First-principles data

According to r²SCAN, trigonal Cs2ThI6 [P-3m1] has a formation energy from the elements of -1.82 eV per atom.
According to HSE06, In5Ga3As5Sb3 [Cm] has a computed energy of the lowest unoccupied state relative to the highest occupied state of 0.049 eV.